{"formula": "Y4CoSi2 (yttrium cobalt silicide)", "sg": "P-3, no. 147", "xc": "r2SCAN", "maximum local magnetic moment [Bohr magnetons]": 1.49, "saturation magnetic polarisation Js [T]": 0.09, "spin polarization ratio at the Fermi energy (absolute value) [%]": 38, "energy advantage of parallel spin alignment over the best alternative arrangement [meV per magnetic atom]": 8}
{"formula": "Co-Rh-Be compound CoRh2Be", "sg": "P4/mmm, no. 123", "xc": "r2SCAN", "maximum local magnetic moment [Bohr magnetons]": 2.33, "saturation magnetic polarisation Js [T]": 0.85, "spin polarization ratio at the Fermi energy (absolute value) [%]": 42, "energy advantage of parallel spin alignment over the best alternative arrangement [meV per magnetic atom]": 21}
{"formula": "MgMnO2 (magnesium manganese oxide)", "sg": "I41/amd, no. 141", "xc": "r2SCAN+U", "maximum local magnetic moment [Bohr magnetons]": 4.19, "saturation magnetic polarisation Js [T]": 0.00, "energy advantage of parallel spin alignment over the best alternative arrangement [meV per magnetic atom]": -58.6}
{"formula": "CoInF7 (cobalt indium fluoride)", "sg": "Pnma, no. 62", "xc": "r2SCAN+U+rVV10", "remark": "the magnetic order is undecided", "maximum local magnetic moment [Bohr magnetons]": 0.83, "saturation magnetic polarisation Js [T]": 0.00, "energy advantage of parallel spin alignment over the best alternative arrangement [meV per magnetic atom]": 0.0}
{"formula": "CoNb4SiTe4", "sg": "Ibam", "xc": "r2SCAN+rVV10", "maximum local magnetic moment [Bohr magnetons]": 1.76, "saturation magnetic polarisation Js [T]": 0.00, "spin polarization ratio at the Fermi energy (absolute value) [%]": 0.00, "energy advantage of parallel spin alignment over the best alternative arrangement [meV per magnetic atom]": -15}
{"formula": "MnGeSi2N5", "sg": "Cm", "xc": "r2SCAN+rVV10", "maximum local magnetic moment [Bohr magnetons]": 2.96, "saturation magnetic polarisation Js [T]": 0.00, "energy advantage of parallel spin alignment over the best alternative arrangement [meV per magnetic atom]": -368}
{"formula": "Cr7Ge", "sg": "R-3m", "xc": "r2SCAN", "maximum local magnetic moment [Bohr magnetons]": 2.62, "saturation magnetic polarisation Js [T]": 0.22, "spin polarization ratio at the Fermi energy (absolute value) [%]": 90}
{"formula": "FeInIrS5 (iron indium iridium sulfide)", "sg": "P2/m, no. 10", "xc": "r2SCAN+rVV10", "maximum local magnetic moment [Bohr magnetons]": 3.40, "saturation magnetic polarisation Js [T]": 0.00, "energy advantage of parallel spin alignment over the best alternative arrangement [meV per magnetic atom]": -280}